Crystal  Space group  System  Functional  Remark  Result
Pb4SeSTe2  P4/mmm  shear strain of +1.5% between the [001] and [110] directions  PET-OMAD-S (machine-learned potential)  -  E_strained − E_unstrained 0.204 meV/atom; τ 0.142 GPa
rocksalt scandium(III) nitride  Fm-3m  (111) plane strained biaxially by +2%  PET-MAD-S 1.6 (machine-learned potential)  -  E_strained − E_unstrained 12.80 meV/atom; mean in-plane stress σ∥ (positive = tensile) 8.834 GPa
Cu5NiSn2  Pmm2  under uniaxial strain of +2.4% in the [001] direction  r2SCAN  doubtful  E_strained − E_unstrained 2.137 meV/atom
CoPd3Si4  Pm  +2.4% biaxial strain in the (001) plane, other dimensions held  PBE  doubtful: it includes the strain energy of another functional's geometry  E_strained − E_unstrained -8.639 meV/atom
FeTeSe  Pmn2_1  under uniaxial strain of -1.5% in the [010] direction  PBEsol  -  E_strained − E_unstrained 2.317 meV/atom; axial stress under uniaxial loading (tensile positive) -2.679 GPa
Sr3Ti2SnO9  P4/mmm  under uniaxial strain of +2.4% in the [100] direction  PBE  -  E_strained − E_unstrained 5.156 meV/atom; axial stress under uniaxial loading (tensile positive) 5.402 GPa
Sn3GeO8  C2/m  under uniaxial strain of -4.5% in the [100] direction  MACE-MPA-0 (machine-learned potential)  -  E_strained − E_unstrained 10.13 meV/atom; axial stress under uniaxial loading (tensile positive) -5.909 GPa
Mg6SeTe5  Cmmm  (001) plane strained biaxially by +2.4%  LDA  -  E_strained − E_unstrained 9.499 meV/atom; mean in-plane stress σ∥ (positive = tensile) 2.377 GPa
InGaPSb  Pmm2  (100) plane strained biaxially by -2.4%  vdW-DF-cx  -  E_strained − E_unstrained 11.49 meV/atom; mean in-plane stress σ∥ (positive = tensile) -2.779 GPa
LaNi3  R-3m  (0001) plane strained biaxially by -1%  PBEsol  -  E_strained − E_unstrained 2.148 meV/atom; mean in-plane stress σ∥ (positive = tensile) -2.420 GPa
SnSiGe2  P3m1  (0001) plane strained biaxially by +1%  PET-MAD-S 1.6 (machine-learned potential)  -  E_strained − E_unstrained 2.143 meV/atom; mean in-plane stress σ∥ (positive = tensile) 1.350 GPa
In2GaAlO6  Cm  shear strain of +6.75% between the [100] and [010] directions  MACE-MPA-0 (machine-learned potential)  -  E_strained − E_unstrained 6.844 meV/atom; τ 3.059 GPa
BaCaTi2O6  P4/mmm  under uniaxial strain of -0.8% in the [110] direction  CHGNet 0.3.0 (machine-learned potential)  -  E_strained − E_unstrained 0.570 meV/atom; axial stress under uniaxial loading (tensile positive) -1.835 GPa
ScPb2TaO6  Pmm2  under uniaxial strain of -1% in the [001] direction  PBE  -  E_strained − E_unstrained 0.335 meV/atom; axial stress under uniaxial loading (tensile positive) -0.584 GPa
NiPt  P-6m2  +3.6% uniaxial strain along [0001]  LDA  doubtful  E_strained − E_unstrained 13.94 meV/atom
ZrTi3NbN5  I4mm  (001) plane strained biaxially by +1.2%  CHGNet 0.3.0 (machine-learned potential)  -  E_strained − E_unstrained 2.832 meV/atom; mean in-plane stress σ∥ (positive = tensile) 3.606 GPa
brookite titanium(IV) oxide  Pbca  (100) plane strained biaxially by +3%  GFN1-xTB (tight binding)  -  E_strained − E_unstrained 11.18 meV/atom; mean in-plane stress σ∥ (positive = tensile) 5.850 GPa
WSiC2  P3m1  -0.5% biaxial strain in the (0001) plane  PBEsol  -  E_strained − E_unstrained 0.813 meV/atom; mean in-plane stress σ∥ (positive = tensile) -2.299 GPa
tetragonal bismuth(III) oxyiodide  -  ε_biax = +1.6% in the (001) plane, all other strains zero  PBE+D3(BJ)  -  E_strained − E_unstrained 5.003 meV/atom; mean in-plane stress σ∥ (positive = tensile) 2.142 GPa
3C-carborundum  -  under uniaxial strain of +2.4% in the [001] direction  PET-OMat-S (machine-learned potential)  -  E_strained − E_unstrained 6.165 meV/atom; axial stress under uniaxial loading (tensile positive) 7.982 GPa
Ag4PdNiSn2  Pm  (001) plane strained biaxially by -1%  MACE-MPA-0 (machine-learned potential)  -  E_strained − E_unstrained 1.102 meV/atom; mean in-plane stress σ∥ (positive = tensile) -0.977 GPa
Ni2In3  P-3m1  +1.5% biaxial strain in the (11-20) plane, other dimensions held  LDA  doubtful  E_strained − E_unstrained 6.375 meV/atom
CdZnIn4O8  F-43m  ε_biax = +2% in the (110) plane, all other strains zero  MACE-MPA-0 (machine-learned potential)  -  E_strained − E_unstrained 9.930 meV/atom; mean in-plane stress σ∥ (positive = tensile) 5.419 GPa
wurtzite InSb  P63mc  +1.2% uniaxial strain along [11-20]  PBE  -  E_strained − E_unstrained 0.723 meV/atom; axial stress under uniaxial loading (tensile positive) 0.587 GPa